Computed values

crystal; space group; functional; result
ZnAlInTiO6; R3; r2SCAN+D3(BJ); "hole effective mass (harmonic mean over directions) 1.726 m0; highest Gamma-point phonon wavenumber of the calculated cell 704.1 cm-1; ΔH_mix relative to ZnIn₂TiO₆ (R3) and ZnAl₂TiO₆ (R3) 29.77 meV per atom"
ZnBe₆S₂Se₅; R3m; DFT (PBEsol); "hole effective mass (harmonic mean over directions) 0.458 m0; polycrystalline shear modulus in the Voigt-Reuss-Hill approximation 50.21 GPa; Young's modulus (Voigt–Reuss–Hill average) 124.7 GPa; C11 152.9 GPa; C12 45.79 GPa"